Calculated properties

compound & system & theory & remark & result \\
\hline
NH2/NH-terminated amorphous Si3N4 (4.3 NH2/nm², 4.3 NH/nm²) & reaction Mo(CO)6 → Mo(CO)5* + CO at a full inhibitor layer of butylamine (bound by BuNH2 → C4H11N*; 1.7 per nm²), less one molecule per cell,, 1.16 nm² periodic slab model & optB88-vdW//r2SCAN+rVV10 & not checked against measurements; its edge-sharing tetrahedra may be unusually reactive; one patch of a glass that a learned potential made; the slab has a lower form & TS energy relative to separated reactants 0.38 eV; activation barrier from the adsorbed state 1.15 eV; TS energy on the inhibited surface relative to that on the uninhibited surface, each at its best site -0.05 eV; ΔE, separated reactants → adsorbed products -0.04 eV; ΔE_rxn (separated reactants → separated products) -0.02 eV \\
amorphous SiO2 with 4.1 OH/nm² & reaction [C4H7O2]* + HfCl4 → Cl* + [C4H7O2]HfCl3 at a full inhibitor layer of butanoic acid (bound by nPrCOOH + OH* → C4H7O2* + H2O; 3.4 per nm²), 1.45 nm² periodic slab model & HSE06-D3(BJ)//r2SCAN+rVV10 & not checked against measurements; an unconfirmed saddle; one patch of a glass that a learned potential made; the slab has a lower form & TS energy relative to separated reactants -0.09 eV; activation barrier from the adsorbed state 1.56 eV \\
clean Cu(111) surface & reaction [C5H7O2]* + Hf(NEtMe)4 → NEtMe* + [C5H7O2]Hf(NEtMe)3* (Hf(NEtMe)4 = tetrakis(ethylmethylamido)hafnium) at a full inhibitor layer of acetylacetone (enol) (bound by Hacac → C5H7O2* + ½ H2; 2.7 per nm²), less one molecule per cell,, 1.48 nm² periodic slab model & r2SCAN+rVV10 & not checked against measurements; from a constrained structure, not a true saddle & TS energy relative to separated reactants -1.04 eV; activation barrier from the adsorbed state 0.13 eV \\
amorphous HfO2 with 6.7 OH/nm² & reaction O-H* + Ru(EtCp)2 → O-Ru(EtCp)* + EtCpH (Ru(EtCp)2 = bis(ethylcyclopentadienyl)ruthenium), 1.19 nm² periodic slab model & r2SCAN+rVV10 & this method missed its lab check on barriers; one patch of a glass that a learned potential made & TS energy relative to separated reactants 0.67 eV \\
clean Mo(110) surface & reaction AlEt3 → AlEt2* + Et* (AlEt3 = triethylaluminium) at a full inhibitor layer of butanethiol (bound by BuSH → C4H9S* + ½ H2; 5.9 per nm²), 1.54 nm² periodic slab model & optB88-vdW//r2SCAN+rVV10 & not checked against measurements; a higher saddle may lie on the way; an unconfirmed saddle; the inhibitors move aside, over an unknown barrier & TS energy relative to separated reactants 2.85 eV; activation barrier from the adsorbed state 3.57 eV; TS energy on the inhibited surface relative to that on the uninhibited surface, each at its best site 4.91 eV \\
clean Ru(0001) surface & reaction TiCl4 → TiCl3* + Cl* at a full inhibitor layer of aniline (bound by aniline → C6H6N* + ½ H2; 1.9 per nm²), less one molecule per cell,, 1.57 nm² periodic slab model & rev-vdW-DF2//r2SCAN+rVV10 & not checked against measurements; from a constrained structure, not a true saddle; other bonds change too & TS energy relative to separated reactants -2.92 eV; TS energy on the inhibited surface relative to that on the uninhibited surface, each at its best site -0.15 eV \\
amorphous Al2O3 with 7.2 OH/nm² & reaction MoCl5 → MoCl4* + Cl* at a full inhibitor layer of aniline (bound by aniline + OH* → C6H6N* + H2O; 4.5 per nm²), 1.11 nm² periodic slab model & rev-vdW-DF2//r2SCAN+rVV10 & not checked against measurements; a structure isn't fully relaxed; from a constrained structure, not a true saddle; one patch of a glass that a learned potential made; the slab has a lower form & TS energy relative to separated reactants 3.44 eV; activation barrier from the adsorbed state 4.01 eV; TS energy on the inhibited surface relative to that on the uninhibited surface, each at its best site 4.86 eV \\
hydroxylated ZrO2(-111) in the monoclinic phase, with 4.5 bridging OH/nm² & reaction HfCp2Me2 → Hf(C5H5)2Me* + Me* (HfCp2Me2 = bis(cyclopentadienyl)dimethylhafnium), 1.33 nm² periodic slab model & r2SCAN+rVV10 & this method missed its lab check on barriers; a lower path may exist & TS energy relative to separated reactants -0.50 eV \\
amorphous Si4O5N2 & reaction Si-N + H2O → Si-OH + H-N of one molecule with one Si-N bond, at one 1.73 Å bond picked as typical, with the attacked Si bonded to 2 O and 2 N, and the leaving N to 3 Si at angles of 107° and 129° to the bond & PBE0-D3(BJ) on r2SCAN+rVV10 geometries & barely checked against measurements; a learned potential made the glass; probably about 0.2 eV too low, to judge by coupled cluster on molecules; the attacked bond doesn't fully break & reaction barrier measured from the free molecule and the empty glass 1.33 eV \\
clean W(110) surface & reaction Mo(C6H6)2 → C12H11Mo* + H* (by C-H scission) at a full inhibitor layer of aniline (bound by aniline → C6H6N* + ½ H2; 2.0 per nm²), less one molecule per cell,, 1.48 nm² periodic slab model & r2SCAN+rVV10 & not checked against measurements; a structure isn't fully relaxed; an unconfirmed saddle & TS energy relative to separated reactants -3.99 eV; TS energy on the inhibited surface relative to that on the uninhibited surface, each at its best site -0.14 eV \\
wurtzite CoO(0001) with 5.7 bridging OH per nm² (a model of cobalt's native oxide) & reaction [C2H3O2]* + MoO2Cl2 → Cl* + [C2H3O2]MoO2Cl* at a full inhibitor layer of acetic acid (bound by AcOH + OH* → C2H3O2* + H2O; 5.7 per nm²), less one molecule per cell,, 1.40 nm² cell & HSE06-D3(BJ)//r2SCAN+rVV10 & not checked against measurements; from a constrained structure, not a true saddle & TS energy relative to separated reactants -0.58 eV; activation barrier from the adsorbed state 1.19 eV \\
amorphous SiBCN with 8% H (modelled as Si28B24N54C8H10) & reaction Si-C + NH3 → Si-NH2 + H-C of one molecule with one Si-C bond, mean over 3 typical bonds & rev-vdW-DF2 on r2SCAN+rVV10 geometries & barely checked against measurements; the glass is a bond-switching model; this glass's gap and easiest reactions may be those of defects; probably about 0.2 eV too low, to judge by coupled cluster on molecules; many such bonds gave no path; at some sites the attacked bond doesn't fully break; the search may have missed a lower form; at some sites a higher saddle may lie on the way; at some sites the H passes by way of another atom & reaction barrier measured from the free molecule and the empty glass 4.87 eV \\